DFT results

loss of one H atom from adsorbed (CH₃)₃CNH₂ to the Mo(110) surface, leaving CH₃C(CH₂)(CH₃)NH₂* and H*, at a C₆H₆ precoverage of 1.7 per nm², 1.75 nm² surface supercell by rev-vdW-DF2 (remark: this method missed its lab check on clean surfaces' barriers; the clean surface's cell may differ in width) => transition-state energy relative to that on the clean surface, both referenced to the gas phase 0.15 eV
CH₃CH₂OH* → CH₃CH₂O* + H* on Ru(0001) at a MeCp precoverage of 1.9 nm⁻², 1.59 nm² surface supercell by rev-vdW-DF2 (remark: this method missed its lab check on clean surfaces' barriers; the clean surface's cell may differ in width) => transition-state energy relative to that on the clean surface, both referenced to the gas phase -0.10 eV